compound & space group & case & theory & remark & result & experiment \\
\hline
Co3Si2 & P-6m2 & (11-20) surface, 3.8 Å film & DFT (LDA) & doubtful: it includes the strain energy of another functional's geometry & E$_{surf}$ 2.18 J/m^2 & - \\
SrHfO3 & Pnma & (001) surface, 8.6 Å film & SevenNet-l3i5 (machine-learned potential) & - & E$_{surf}$ 1.22 J/m^2 & - \\
In$_2$Sc$_2$YN$_5$ & C2/m, No. 12 & Vac$_{N}^{0}$ center (next to 3 In, 1 Sc and 2 Y), 30-atom simulation cell & DFT-PBEsol & doubtful & net magnetic moment of the simulation cell (spin only) 0.349 μB; maximum local spin moment 0.016 μB & - \\
CuAl2SiN4 & P-6m2, #187 & - & PET-MAD-S 1.6 (machine-learned potential) & - & elastic modulus C$_{44}$ 110.2 GPa & - \\
InY$_3$PN$_3$ & P4/mmm, No. 123 & - & SevenNet-0 (machine-learned potential) & - & bulk modulus B 114 GPa & - \\
Ta$_2$O$_5$ (010) & Cmmm, No. 65 & 13.1 Å slab & optB88-vdW & - & CBM depth below vacuum 4.84 eV & Ta2O5 (phase not stated): electron affinity 3.3 eV \\
CrSiS3 & - & sheet & DFT-HSE06 & not the ground state & magnetic moment 0.60 Bohr magnetons per atom & - \\
YGa3Sc6N10 & Pm & - & AM05 & doubtful: it includes the strain energy of another functional's geometry & mixing enthalpy with respect to C2/m Y$_2$Sc$_3$N$_5$ and C2/m Ga$_2$Sc$_3$N$_5$ 27.12 meV per atom & - \\
half-Heusler BiNiY & - & Bi$_{Y}^{0}$ center, 24-atom host supercell, chemical potentials taken from the elemental phases & DFT-PBEsol & - & defect formation enthalpy ΔH$_f$ 2.90 eV & - \\
ordered Mg$_{0.75}$Zn$_{0.25}$O & R-3m, No. 166 & - & PBE0@PBE & - & theoretical electronic band gap 5.66 eV & - \\
CoFe & P-6m2 & (11-20) surface, 6.1 Å film & DFT (LDA) & doubtful: it includes the strain energy of another functional's geometry & E$_{surf}$ 4.03 J/m^2 & - \\
SnPbO$_2$ & Pmm2, No. 25 & - & HSE03 & - & theoretical largest eigenvalue gap in the neighborhood of the Fermi level 0.720 eV; theoretical HOMO-LUMO energy gap ΔE$_{HL}$ 0.720 eV & - \\
ZnCu (10-10) & R-3m, No. 166 & 4.5 Å slab & DFT-PBEsol & - & average nearest-neighbor distance ⟨d$_{NN}$⟩ 2.444 Å; separation of the film's two opposite outermost atomic planes 4.185 Å; shortest interatomic distance d$_{min}$ 2.435 Å & - \\
MgCdSe2 & P3m1 & Sb substituting for Se (next to 3 Cd and 1 Mg), 1 in 18 & DFT-r2SCAN & - & net magnetic moment of the simulation cell (spin only) 1 μB; maximum local spin moment 0.229 μB & - \\
InSc$_2$ & P6$_3$/mmc, No. 194 & - & DFT-PBE & - & formation energy per atom -0.39 eV per atom & - \\
CoB & - & film, in (010) orientation,, ca. 11 Å thick, outermost boron exchanged for phosphorus & RPBE & - & theoretical electronic band gap 0.00 eV & - \\
GeSb$_2$Te$_4$ & - & Sn$_{Sb}$ center (site 1 of 2) in a sheet, on 1 of 8 sublattice sites & DFT-PBEsol & doubtful & E$_{vac}$ − E$_F$ 4.76 eV & - \\
ordered In$_{0.5}$Ga$_{0.5}$Se & P3m1, No. 156 & atomically thin sheet, 1-layer-thick film & DFT (LDA) & doubtful & CBM depth below vacuum 4.33 eV & - \\
Bi2SSeTe & - & sheet & DFT-PBE & - & average electron effective mass 0.10 m₀ & - \\
NiCoGe$_2$Si$_2$ & R3m, No. 160 & - & DFT-PBE & - & density of electronic states g(E) within roughly 0.2 eV on either side of the Fermi level 0.207 states/eV per atom & - \\
Al$_2$InSc$_3$N$_6$ & P3m1, No. 156 & Vac$_{Al}^{0}$ center (site 2 of 2), 48-atom simulation cell & DFT-HSE06 & doubtful: the moment doesn't fit the electron count, so bands are partly filled on this k-mesh & theoretical largest eigenvalue gap in the neighborhood of the Fermi level 0.384 eV; theoretical HOMO-LUMO energy gap ΔE$_{HL}$ 0.000 eV; net magnetic moment of the simulation cell (spin only) 2.5 μB; maximum local spin moment 0.487 μB & - \\
Si$_2$CGe (11-20) & P3m1, No. 156 & 5.2 Å slab & DFT (LDA) & doubtful: it includes the strain energy of another functional's geometry & E$_{surf}$ 0.88 J/m^2 & - \\
MnFeCo2 & P4mm & - & DFT-PBEsol & doubtful & volume per atom 10.2 Å^3/atom & - \\
Mo$_6$Ti & C2/m, No. 12 & - & DFT-PBE & - & density of electronic states g(E) within roughly 0.2 eV on either side of the Fermi level 0.610 states/eV per atom & - \\
NbTaK$_2$O$_6$ & P4/mmm, No. 123 & H$_{i}^{0}$ center, 30-atom host supercell, chemical potentials taken from the elemental phases & DFT-PBE & - & defect formation enthalpy ΔH$_f$ 0.67 eV & - \\
scheelite-type CaSeO$_4$ (001) & - & 8.7 Å slab & DFT-PBE & - & E$_{surf}$ 0.35 J/m^2 & - \\
Al$_2$InCaAs & P3m1, No. 156 & - & PET-OMat-S (machine-learned potential) & - & formation energy per atom -0.25 eV per atom & - \\
1T-SnSe$_2$ & - & atomically thin sheet, 1-layer-thick film & PBEsol+D3 & - & CBM depth below vacuum 5.33 eV & SnSe2 (P-3m1): electron affinity 5.18 eV (n-type) \\
VZr$_2$N$_3$ & P-3m1, No. 164 & - & PET-OMAD-S (machine-learned potential) & - & formation energy per atom -1.64 eV per atom & - \\
B2 GaCo (110) & Pm-3m, No. 221 & 8.1 Å slab & DFT-PBE & - & average nearest-neighbor distance ⟨d$_{NN}$⟩ 2.463 Å; separation of the film's two opposite outermost atomic planes 6.506 Å; shortest interatomic distance d$_{min}$ 2.423 Å & - \\
CsK$_3$Ag$_2$SbBi & Pm, No. 6 & - & DFT-PBE & - & volume per atom 38.4 Å^3/atom & - \\
ZrSiO$_4$ & F-43m, No. 216 & Vac$_{O}^{0}$ center, 24-atom host supercell, chemical potentials taken from the elemental phases & DFT-PBEsol & - & defect formation enthalpy ΔH$_f$ 5.90 eV & - \\